Calculated properties

MoSi6W2 [Immm], (001) surface plane, t_film = 19.4 Å | DFT (LDA) (remark: doubtful: it includes the strain energy of another functional's geometry) | surface energy γ: 3.15 J/m2
orthorhombic calcium titanate, (001) surface plane, t_film = 10.7 Å | DFT (r2SCAN) (remark: doubtful: it includes the strain energy of another functional's geometry) | surface energy γ: 1.15 J/m2
CoNi2Si6 [I4/mmm], (100) surface plane, t_film = 3.8 Å | DFT-PBEsol (remark: doubtful: it includes the strain energy of another functional's geometry) | surface energy γ: 1.73 J/m2
Mo4W [I4/m], (110) surface plane, t_film = 14.8 Å | DFT (LDA) | surface energy γ: 3.63 J/m2
wurtzite aluminum nitride [P63mc], (10-10) surface plane, t_film = 13.6 Å | MEAM (force field) | surface energy γ: 1.61 J/m2
wurtzite cadmium oxide, (11-20) surface plane, t_film = 3.6 Å | DFT-PBEsol | surface energy γ: 0.63 J/m2; vs experiment: CdO (Fm-3m): mean surface energy = 0.5 J/m² (rough surface enthalpy from heat of dissolution of powder, heat of solution calorimetry)
WMoSi4 [Cmme], (110) surface, 5.9 Å film | PET-OMat-S (machine-learned potential) | surface energy γ: 2.40 J/m2
WC-type niobium nitride, (11-20) surface plane, t_film = 5.9 Å | DFT-PBEsol | surface energy γ: 3.17 J/m2
CaF2-type nickel disilicide, (110) surface plane, t_film = 9.6 Å | DFT (LDA) (remark: doubtful: it includes the strain energy of another functional's geometry) | surface energy γ: 1.57 J/m2
CoPd [P-6m2], (11-20) surface, 6.6 Å film | DFT-PBEsol | surface energy γ: 2.15 J/m2
Sc2Si3Y2 [P-6m2], (11-20) surface plane, t_film = 11.8 Å | DFT (r2SCAN) | surface energy γ: 1.09 J/m2
Cl5K4Na [C2/m], (100) surface plane, t_film = 12.8 Å | DFT (LDA) | surface energy γ: 0.53 J/m2